formula & symmetry & system & method & result \\
\hline
tetragonal Ag3 Cu1 La4 & P4/mmm & (110) facet, 13.1 Å film & hybrid DFT (HSE06) & calculated band gap E$_{g}$ 0.00 eV \\
Fe6BSi2 & P31m & neutral B-on-Si antisite, 27-atom cell, from the pure elements & DFT (r2SCAN) & formation enthalpy 0.71 eV \\
rhombohedral Mg1 Zr3 & R$\bar{3}$m & (10$\bar{1}$0) facet, 9.1 Å film & DFT (r2SCAN) & electron work function 3.58 eV \\
monoclinic Ba1 Co1 Cu1 F6 & C2 & - & PET-OMat-S (machine-learned potential) & atomic volume 16.2 Å³/atom \\
monoclinic dicadmium stannate & C2/m & - & mBEEF & m$_{h}$* (harmonic average over directions) 1.435 m0 \\
tetragonal La1 Se1 Sn1 & I4/mmm & neutral Sn vacancy (VSn), 30-atom cell & hybrid DFT (HSE06) & DOS within ~0.4 eV of E$_{F}$ 0.411 states/eV per atom \\
monoclinic O16 Sn5 Ti3 & C2 & - & rigid-ion Morse (force field) & polycrystalline shear modulus in the Voigt-Reuss-Hill approximation 111.0 GPa; isotropic Young's modulus in the Voigt–Reuss–Hill (VRH) scheme 283.3 GPa; maximum zone-centre phonon frequency ω$_{max}$ of the modelled cell 839.1 cm-1; formation energy referenced to the Pbcn phases of TiO$_{2}$ and SnO$_{2}$ 4.072 meV/atom; Poisson's ratio (Hill) 0.277; longitudinal sound speed in the polycrystalline material 7.692 km/s \\
hexagonal LaH3O3 & P63/m & (0001) surface, 9.5 Å film & HISS & calculated band gap E$_{g}$ 6.18 eV \\
Mg4Rh8AlSi3 & Pm-3m & - & DFT (r2SCAN) & DOS within ~0.4 eV of E$_{F}$ 0.217 states/eV per atom; formation energy referenced to the Fm$\bar{3}$m phases of MgRh$_{2}$Si and MgRh$_{2}$Al -27.31 meV/atom \\
tetragonal molybdenum oxide tetrachloride & I4 & P substituting for O (PO), 1 in 4 & r2SCAN+D3(BJ) & substitution energy 4.91 eV \\
tetragonal Al1 Pd5 Ta1 & P4/mmm & - & mBEEF & DOS within ~0.4 eV of E$_{F}$ 0.436 states/eV per atom \\
orthorhombic tungsten digermanide & Fmmm & - & DFT (LDA) & calculated band gap E$_{g}$ 0.00 eV \\